Compound; Symmetry; Theory; Result
WFe4Pd; F-43m, no. 216; r2SCAN; "interband contribution to ε2 at 3 eV 21; interband contribution to ε2 at 5 eV 11"
CaTi4S8; R-3m; r2SCAN; "Fermi-level DOS projected onto Ca 3d orbitals (per eV per Ca atom) 0.11; Fermi-level DOS projected onto Ti 3d orbitals (per eV per Ti atom) 0.95; Fermi-level DOS projected onto S 3p orbitals (per eV per S atom) 0.072"
PbMg3Cl8; R-3m, no. 166; r²SCAN+rVV10; volume per atom 24.5 A^3/atom
ZrWAl; R-3m, no. 166; r2SCAN; "saturation magnetic polarisation Js 0.057 T; degree of spin polarisation at the Fermi energy -25 %"